DFT results

Crystal, Case, Theory, Remark, Shortest C–F bond length [Å], Longest C–F bond [Å], Bond distance R(C–C) [Å], Height above the topmost non-hydrogen atom of the adsorbate-free surface [Å]
bare α-Al2O3 (0001) substrate, "C atom (in C2F3O2; bonded to 3 F and C) of reacted CF3COOH (split into C2F3O2 (on Al) and H (on O)), at a coverage of 0.73/nm²", r2SCAN+rVV10, other products may be lower, 1.31, 1.46, 1.56, 2.9